Simulation summary

PBE+D3(BJ) run on Hf2ZrVSe8 (P-3m1) finished: unit-cell edge length a = 3.649 Å, unit cell dimension c = 23.83 Å, crystallographic density Dx = 6.834 g/cc, mean NN distance = 2.631 Å, min. Se–1NN distance = 2.543 Å, maximum distance from Se to its first-shell neighbors = 2.669 Å